First-principles data

antipolar Pbca phase of Hf0.25Zr0.75O2 with Sr substituted on 3.12% of the cation sites and 1.56% of the O sites vacant for charge compensation, cell and ions relaxed to zero stress, single Zr24Hf7SrO63 SQS cell; r2SCAN (remark: not checked against measurements); energy relative to the polar Pca21 phase: -11.5 meV per formula unit
fluorine substituting for oxygen in amorphous indium gallium zinc oxide (In:Ga:Zn = 10:1:1), on a threefold O site with Ga (1.86, 1.87 Å) and Zn (1.97 Å) neighbors in the defect-free host, Fermi energy at the conduction band edge, with respect to ½F2 and ½O2; DD-PBE0 (remark: a learned potential made the glass; not checked against measurements; one site in one model; includes a lasting rearrangement of the glass); formation energy (charge +1): -1.48 eV
aqueous-phase reaction of HF2⁻ with Ge(GeH3)(OH)2-GeH3 (Ge cluster model) that breaks the Ge-Ge bond, associative path, 1 extra explicit water, 1 M etchant; PBE0-D3(BJ)/SMD//B3LYP-D4 (remark: this method missed its lab check; with so few waters the barrier may be far off; ωB97M-V's barriers for Ge and SiGe are far above those from measured etch rates); Gibbs energy barrier at 25 °C (largest rise from the reactants or any minimum reached first): 112.9 kJ/mol; log10 of the Eyring rate per bond in s⁻¹ (25 °C, 1 mol/L of etchant): -7.0
the gas-phase dissociation Se(tBu)2 → Se(tBu) + tBu; ωB97M-V//ωB97X-D3(BJ) (remark: not checked against measurements); bond dissociation energy at 0 K: 2.33 eV
otherwise bare InSb(110), reaction AsH2C(CH3)3(g) + CH3* → AsHC(CH3)3* + CH4(g) (exchange with a surface group; the molecule's H atom bonds to the surface group's C atom, and the rest of the molecule stays on the surface) at a surface In atom, with an H-terminated Sb neighbour, 1.80 nm² supercell; ωB97M-V//r²SCAN+rVV10 (remark: not checked against measurements); adsorption energy before reaction (negative if bound): -1.01 eV; reaction energy (from the separated reactants to the separated products): -0.92 eV; reaction energy (from the separated reactants to the adsorbed products, before desorption): -1.20 eV; desorption energy of the gaseous product: 0.28 eV
gas-phase dissociative electron attachment e⁻ + CoCp(thf) → Co(thf) + Cp⁻, thf: tetrahydrofuran; ωB97M-V//ωB97X-D3(BJ) (remark: not checked against measurements); thermochemical threshold energy at 0 K: 1.59 eV
wurtzite AlN with As on 2.08% of the anion sites, stress-free, Al48N47As cell, single domain; r2SCAN (remark: the same calculation in r2SCAN+rVV10 missed its lab check); piezoelectric constant d33: 5.1 pm/V; piezoelectric constant d31: -2.0 pm/V; piezoelectric constant d15: -2.5 pm/V; piezoelectric constant d33,f of a clamped film (along c): 3.97 pm/V
hydroxylated tetragonal SrTiO3(001) (SrO termination, reconstructed) with Sr-Sr bridging OH and lattice OH, after adsorbing 1.7 HCl per nm², 1.21 nm² surface cell; r²SCAN+rVV10 (remark: a rebuilt layer, which a real surface needn't reach; from a provisional projection); mean ICOHP of the intact back bonds to O before the modification (surface Sr bonded to 1 Cl of the added atoms): -0.76 eV; mean ICOHP of the intact back bonds to O after the modification (surface Sr bonded to 1 Cl of the added atoms): -0.71 eV
InF3(01-12) facet, ligand transfer F* + SiCl4 → Cl* + SiFCl3, which hands Cl to a top In atom (originally bonded to 6 F; already with 1 Cl in place of as many F), 1.17 nm² surface cell; rev-vdW-DF2//r²SCAN+rVV10 (remark: not checked against measurements; other bonds change too); reaction energy (from the separated reactants to the adsorbed products, before desorption): -0.76 eV
aminated monoclinic HfO2(001), with 3.8 bridging NH2 and 3.8 bridging OH per nm², Hf atom (in C8H25HfN4; bonded to 4 N, and to O and N of the surface) of reacted Hf(NMe2)4 (turned into C8H25HfN4 (with H from the slab, on N and O)), coverage 0.95 per nm²; PBEsol ΔSCF on r²SCAN+rVV10 geometries (remark: its lab check passed, but had no case like this; the surface is metastable, as it has a lower form; other products may be lower; less sure for a transition metal in a compound); core-level Hf 4f7/2 binding-energy shift (relative to the substrate's own line): -0.76 eV
cubic cobalt monosilicide in P213, unsupported 0.76-nm-thick nanosheet with (111) faces, made, 12-layer film with dissimilar terminations: Co on top, cut 0.71 Å above the Si layer below it, 3 F/nm² adsorbed as an ordered layer on the top surface; PBEsol on rescaled r²SCAN geometries (remark: functionals differ widely on its moments); density of states at the Fermi level (per atom of the conductor): 0.723 states/(eV atom)
vapor-phase conversion of SiH3N(CH3)2 and TiCl4 into SiH2ClN(CH3)2 and TiHCl3 by exchange of ligands; r²SCAN-D4//ωB97X-D3(BJ) (remark: not checked against measurements); reaction enthalpy at 298 K: 71.2 kJ/mol